DFT results

Compound; Symmetry; Theory; ω_LO,max [cm-1]
BaAg2SiTeSe3; P1; r2SCAN and r2SCAN+rVV10; 426